Simulation summary

rhombohedral Ge1 O8 Sn2 Ti1 (R3m, rhombohedral) was studied in DFT-PBEsol, where its crystallographic density Dx equals 2.629 g cm⁻³, its average nearest-neighbour interatomic distance equals 1.786 Å, its a equals 5.997 Å, its cell length c equals 29.56 Å, its avg. distance from Ti to its 4 NNs equals 1.790 Å and its avg. distance from Sn to its 4 NNs equals 1.920 Å. A neutral As-site vacancy (V_As) in tetragonal As1 Lu1 O4 (I41/amd, tetragonal) (48-atom supercell) was studied in DFT (r2SCAN), where its mean outward NN displacement Δr around the defect equals -0.429 Å and its maximum change in position of a host atom equals 1.792 Å.